With RPBE on rescaled rev-vdW-DF2 geometries, we obtain for Si in place of one N atom 4.8 Å below the N-terminated ε-TaN(10-11) surface (remark: the same calculation in rev-vdW-DF2 missed its lab check on pure metals) a substitution energy (Si taken from solid Si, N returned to gaseous NH3 minus 3/2 H2) of 4.93 eV.

Calculations on B_Ti in TiSi2(111) (C54 phase, Si-terminated, site depth 1.8 Å) (axis convention a < b < c, B relaxes away from the substitutional site) with RPBE on rescaled rev-vdW-DF2 geometries (remark: the same calculation in rev-vdW-DF2 missed its lab check on pure metals; the clean surface is partly reconstructed; a host atom moved far off its site; metastable, as the impurity lies lower away from the site) yield an energy change on replacing one titanium atom with boron drawn from gaseous BH3 less 3/2 H2, the removed atom going to solid titanium of 3.11 eV.

With BEEF-vdW on rescaled rev-vdW-DF2 geometries, we obtain for one gallium atom incorporated on the aluminum sublattice of Al3Sc at 2.5 Å below the Al/Sc-terminated (111) face (remark: the same calculation in rev-vdW-DF2 missed its lab check on pure metals) an energy change on replacing one aluminum atom with gallium drawn from gaseous GaH3 less 3/2 H2, the removed atom going to solid aluminum of -1.43 eV and an E_seg (vs. equivalent site 4.9 Å deep, negative when this site is preferred) of -0.03 eV.

With RPBE on rescaled rev-vdW-DF2 geometries, we obtain for Sn in place of one Rh atom 0.5 Å below the Si-terminated MnP-type RhSi(011) surface (axes b < a < c, Sn relaxes off the site) (remark: the same calculation in rev-vdW-DF2 missed its lab check on pure metals) an E_f(Sn_Rh) with μ_Sn from solid α-Sn and μ_Rh from solid Rh of 1.41 eV.

Calculations on S_Ni in FM Ni(111) (site depth 4.0 Å) with RPBE on rescaled rev-vdW-DF2 geometries (remark: the same calculation in rev-vdW-DF2 missed its lab check on pure metals) yield an energy of substituting sulfur from gaseous H2S less H2 for nickel, with the removed atom going to ferromagnetic solid nickel of 0.95 eV.

With RPBE on rescaled rev-vdW-DF2 geometries, we obtain for the Ge_Ir defect 1.8 Å below the Ir(100) surface (remark: the same calculation in rev-vdW-DF2 missed its lab check on pure metals; the real surface reconstructs, unlike this one; metastable, as the impurity lies over 1 eV lower away from the site) a substitution energy E_sub (Ge on the Ir site, elemental solid reference states) of 0.43 eV and an E_seg (vs. equivalent site 3.8 Å deep, negative when this site is preferred) of -0.12 eV.

Calculations on Co/Si-terminated CoSi2(110) with one Si atom in the outermost plane replaced by O (O shifts off the site during geometry optimization) with RPBE on rescaled rev-vdW-DF2 geometries (remark: the same calculation in rev-vdW-DF2 missed its lab check on pure metals; metastable, as the impurity lies lower away from the site) yield an O_Si defect formation energy with chemical potentials from gas-phase H2O minus H2 for O and the elemental solid for Si of 1.45 eV and an E_seg (vs. equivalent site 3.8 Å deep, negative when this site is preferred) of -1.62 eV.

Calculations on Br in place of one Si atom 2.7 Å below the Si-terminated hexagonal MoSi2(10-11) surface with r2SCAN+rVV10 on rescaled rev-vdW-DF2 geometries (remark: the same calculation in rev-vdW-DF2 missed its lab check on pure metals; metastable, as a structure with a displaced host atom lies lower) yield a substitution energy ΔE_sub (Br source: HBr gas minus 0.5 H2, Si sink: solid Si) of 3.91 eV and an E_seg (vs. equivalent site 4.5 Å deep, negative when this site is preferred) of -0.66 eV.